Formula, System, Theory, Remark, "E_pass (vs. O₂ molecules, EF at Si₀.₅Ge₀.₅ midgap, exothermic if negative) [eV]", "Passivation reaction energy (negative if exothermic) from H2O, releasing H2 (Fermi level at mid-gap of Si0.5Ge0.5) [eV]"
a Si dangling bond (backed by three O) with added O near the interface of SiO2 on Si0.5Ge0.5(001) strained to Si, 3.2 Å into the amorphous SiO2 from interface 2, HISS, "one site in one model; the site was built around H, so may be tight; a lower structure may be missing; the passivant also bonds to other atoms; not checked against measurements", -4.88, -2.12